When LaCu4Zn2 (I4/mmm, No. 139) is calculated with r2SCAN, the density of states at the Fermi level is 0.40 per eV per atom.
When Cr2Al (I4/mmm, No. 139) is calculated with r2SCAN, the density of states at the Fermi level is 0.093 per eV per atom.
When Ba2PtZn6Al (R-3m, No. 166) is calculated with r2SCAN, the density of states at the Fermi level is 0.43 per eV per atom.
When Ba3Cu2As4 (C2/m, No. 12) is calculated with r²SCAN+rVV10, the density of states at the Fermi level is 0.041 per eV per atom.
We ran r2SCAN on La4RuCu (C2/c, No. 15) and found that its density of states at the Fermi level is 1.08 per eV per atom.
When MoMn2Pt9 (P4/mmm, No. 123) is calculated with r2SCAN, the density of states at the Fermi level is 0.70 per eV per atom.
We ran r2SCAN on La2MgRh4Bi3 (P-4m2) and found that its density of states at the Fermi level is 0.53 per eV per atom.
We ran r2SCAN on Ca3Pd3Al8 (C2/m, No. 12) and found that its density of states at the Fermi level is 0.25 per eV per atom.
We ran r2SCAN on TaMo3 (P21/m, No. 11) and found that its density of states at the Fermi level is 0.39 per eV per atom.
When Pd5AgS (P4/mmm, No. 123) is calculated with r2SCAN, the density of states at the Fermi level is 0.44 per eV per atom.
When PtCuZnGa (F-43m, No. 216) is calculated with r2SCAN, the density of states at the Fermi level is 0.27 per eV per atom.
We ran r2SCAN on La3Ni2RhSn3 (P-62m, No. 189) and found that its density of states at the Fermi level is 0.37 per eV per atom.
We ran r2SCAN on MnFeCo2Ga4 (C2/m, No. 12) and found that its density of states at the Fermi level is 0.30 per eV per atom.
When YFe2Ni (R-3m, No. 166) is calculated with r2SCAN, the density of states at the Fermi level is 0.72 per eV per atom.
We ran r2SCAN on Sc3IrZn8 (R3m, No. 160) and found that its density of states at the Fermi level is 0.36 per eV per atom.
We ran r2SCAN on CaLa2Cu (P4mm) and found that its density of states at the Fermi level is 1.04 per eV per atom.